PBEsol predicts that a nanosheet of Se<sub>2</sub>Sn has an electron affinity of 5.24 eV.

HSE06@PBE gives a nanosheet of BiSb<sub>5</sub>Te<sub>9</sub> (+2% uniaxial strain along a shortest lattice vector, other dimensions held) an electron affinity of 4.38 eV.